DFT results

At the r²SCAN level, interstitial Ag in monoclinic hafnium oxide (P21/c) (total magnetization (μB): 0 for q = +3, 1 for q = +2) (remark: such barriers missed their lab check, and real ones can be far lower) shows a classical capture barrier from the configuration-coordinate curves (electron capture at charge +3) of 1.91 eV.